crystal & symmetry & system & functional & remark & result \\
\hline
amorphous Si3N4 surface terminated with 4.3 NH2 and 4.3 NH per nm² & - & etch step (*N)SiF3 + HF(g) + H2O(g) → *NH + H2O(g) + SiF4(g) (HF breaking the last Si-N back bond, with H2O as the proton's relay; once the site has reacted with 2 HF; the site also has a dative bond to *NH2), reactant geometry at Si: r(Si–F) = 1.61, 1.61, 1.63 Å and r(Si–N) = 1.72, 2.15 Å, scissile bond 1.72 Å, A_cell = 1.16 nm² & r2SCAN+rVV10 & this method missed its lab check on barriers; a higher saddle may lie on the way; its edge-sharing tetrahedra may be unusually reactive; one patch of a glass that a learned potential made; one site of one small amorphous model; the surface is metastable, as it has a lower form & activation energy from the adsorbed state 1.35 eV; transition state energy ETS referenced to the free reactants 0.18 eV; Ea,rev (from adsorbed products) 2.14 eV; ΔE_overall (maximum of later-state minus earlier-state energy, incl. desorption) 1.47 eV \\
W5Si3 & I4/mcm & - & rev-vdW-DF2 & not checked against measurements & Gibbs free energy of formation at 200 °C (harmonic approximation) -0.147 eV/atom; Gibbs free energy of formation at 300 °C (harmonic approximation) -0.149 eV/atom; Gibbs free energy of formation at 400 °C (harmonic approximation) -0.151 eV/atom \\
NHCl⁺ formation from gas-phase NH2Cl (e⁻ + NH2Cl → NHCl⁺ + H + 2e⁻) & - & - & CCSD(T)//ωB97X-D3(BJ) & not checked against measurements; a ground state's spin is unsure & thermochemical threshold at 0 K 14.39 eV \\
diamond cubic Si & Fd-3m & interstitial K, charge +1, no free-carrier scattering, 1e20 defects/cm³ & r2SCAN + T-matrix and Boltzmann transport & this method missed its lab check on dopants that give free carriers & ⟨τph-def⁻¹⟩ at 1 THz 0.11 ns⁻¹; ⟨τph-def⁻¹⟩ at 1.5 THz 0.64 ns⁻¹; ⟨τph-def⁻¹⟩ at 2 THz 2.5 ns⁻¹; ⟨τph-def⁻¹⟩ at 3 THz 29 ns⁻¹; ⟨τph-def⁻¹⟩ at 4 THz 110 ns⁻¹; ⟨τph-def⁻¹⟩ at 6 THz 200 ns⁻¹ \\
gas-phase bond fission of MnOCl yielding MnCl + O & - & - & PBE0-D3(BJ)//ωB97X-D3(BJ) & not checked against measurements & BDE(0 K) 3.94 eV \\
surface decomposition of SiH2I* to SiH2* + I* on the Si termination of TiSi2(111) in the C54 phase & - & - & rev-vdW-DF2 & not checked against measurements & ΔE of reaction with adsorbates at infinite separation -0.17 eV \\
H/Si(110) surface, H-covered everywhere but the reaction site & - & reaction GeH4(g) → GeH3* + H* (dissociative adsorption; GeH3 goes to the Si atom and H to the Ge atom) at two bonded surface atoms (bare Si and bare Ge), slab model with a 1.25 nm² lateral cell & r2SCAN+rVV10 & not checked against measurements & adsorption energy before reaction, E(adsorbed) − E(separated) -0.38 eV; reaction energy relative to the separated reactants, product at the best site found -2.20 eV \\
InGaZnO4 & P2/m & interstitial S, with its cations ordered, in the lowest form on its migration path & r2SCAN meta-GGA & a rival form or path lies close; not checked against measurements & P_min (q = +2, EF at VBM), lowest principal value of the elastic dipole tensor Pij (P > 0 for expansion) 16.8 eV; intermediate principal component of the defect elastic dipole in charge state +2, Fermi energy at the valence-band maximum, positive for a defect that expands the host 23.6 eV; highest elastic dipole principal value for the defect with charge +2, Fermi level at the top of the valence band (expansion positive) 31.5 eV \\
[RuCl2(CO)3]2 + CH3CH2OH thermal ALD of Ru on an Ru(0001) substrate & - & doses: 10 Pa for 2 s then 100 Pa for 10 s, with 5 s purges & a mean-field microkinetic model on rev-vdW-DF2 (worse than guessing on published processes) & this model missed its lab check; the model has no sink for the precursor's carbon, so any that stays limits growth; no growth of Ru; that may be false, as this functional puts deposition too far uphill & net growth per cycle (GPC) of Ru at 100 °C 0.00 atoms/nm²; net growth per cycle (GPC) of Ru at 200 °C 0.00 atoms/nm² \\
gas-phase reaction NiI2 → NiI + I & - & - & r2SCAN+rVV10//PBE0-D3(BJ) & not checked against measurements; spin-orbit coupling is treated only roughly & molar reaction enthalpy at 298 K 286.7 kJ mol⁻¹ \\
SiO2/GaN system (polar GaN orientations) & - & model's 7 Si atoms bonded to three O and one N in the amorphous SiO2 in a stack & PBEsol on HSE06 geometries & atoms' shifts narrowly missed their lab check; one small model of the interface; the frozen core made Si's shifts 12% too large in test molecules & average initial-state silicon 2p core-level binding energy shift with respect to the mean line position within the amorphous SiO2 -0.19 eV; minimum initial-state Si 2p core-level shift relative to the mean line inside the amorphous SiO2 -0.70 eV; maximum Si 2p binding-energy shift in the initial-state approximation, referenced to the mean in the amorphous SiO2 interior 0.63 eV \\
Ti-alloyed polar Pca2₁ ZrO2 with Ti on 6.25% of cation sites & - & biaxially strained (+1%) (001) film, single Zr30Ti2O64 SQS, coherent polarization reversal by exchange of the polar and nonpolar spacer layers & r2SCAN meta-GGA & the same calculation in r2SCAN+rVV10 missed its lab check; real films switch at far lower fields & intrinsic coercive field for forward switching, from the steepest slope of the energy path 23.9 MV/cm; backward intrinsic coercive field (maximum-slope estimate from the switching path) 20.3 MV/cm \\
SiC & P63mc & Sn on Si's site at the single Shockley stacking fault (3,1) on (0001), 4H polytype, Zhdanov numbers counted towards the Si face, charge 0 & PBEsol on rescaled r2SCAN geometries (VASP) & not checked against measurements & ΔE_seg = E(site nearest fault plane) − E(bulk hexagonal site) 0.041 eV; segregation energy at the most stable site near the fault (relative to the bulk hexagonal site, negative if bound) 0.003 eV \\
elementary step CH3C(O)NCH* + O* → CH3C(O)NC* + OH* on Rh(111) & - & - & optB88-vdW//rev-vdW-DF2 & not checked against measurements & ΔE of reaction with adsorbates at infinite separation -0.07 eV \\
product complex of the gas-phase ligand exchange Ni(acac)2 + AlH3 → NiH(acac) + AlH2(acac) & - & triplet; acac: acetylacetonate & r2SCAN-D4//ωB97X-D3(BJ) & not checked against measurements; a ground state's spin is unsure & enthalpy change from the free reactants at 298 K -188.2 kJ mol⁻¹ \\
amorphous TiO2 with 4.1 OH per nm² & - & reaction MoO2(acac)2 → MoO2(acac)* + acac* (MoO2(acac)2 = bis(acetylacetonato)dioxomolybdenum), 1.46 nm² cell, gas at 10 Pa & transition-state theory on r2SCAN+rVV10 & this method missed its lab check on sticking probabilities; a higher saddle may lie on the way; a lower, reacted state exists; an unconfirmed saddle; an upper limit; crowded by its periodic images; one patch of a glass that a learned potential made; the product can fall back, so it assumes a further step that takes 1 s & log10(r_net / s⁻¹) per site at 150 °C, competing reactions neglected 2.7; log10(r_net / s⁻¹) per site at 250 °C, competing reactions neglected 1.6; log10(r_net / s⁻¹) per site at 350 °C, competing reactions neglected -1.3; log10(r_net / s⁻¹) per site at 450 °C, competing reactions neglected -3.6 \\